an S vacancy near the interface of amorphous Al2O3 on monolayer MoS2, 1.5 Å into the monolayer MoS2 from interface 2, at a site bonded to 3 Mo by TASK (remark: one site in one model; one charge is only metastable; a nearby site is lower; a lower state of another sort isn't counted; a broken-symmetry spin state; the same calculation in HSE06 missed its lab check) -> -1/-2 transition energy above the valence-band top of single-layer MoS2 2.10 eV
singly coordinated O bonded to one Hf near the a-HfO2/monolayer MoS2 interface, 2.0 Å deep in a-HfO2, measured from interface 1 by HISS (remark: one site in one model; the same calculation in HSE06 missed its lab check) -> +1/-1 transition energy above the valence-band top of single-layer MoS2 1.02 eV
interstitial H near the interface of h-BN on monolayer MoS2, 3.6 Å into the h-BN from interface 2, bonded to 1 N at charge +1, bonded to 2 B at charge -1 by r2SCAN+rVV10 (remark: one site in one model; one charge is only metastable; includes a wider rearrangement of the stack; not converged with the cell's size; the same calculation in HSE06 missed its lab check) -> +1/0 transition energy above the valence-band top of single-layer MoS2 2.85 eV, +1/-1 transition energy above the valence-band top of single-layer MoS2 2.21 eV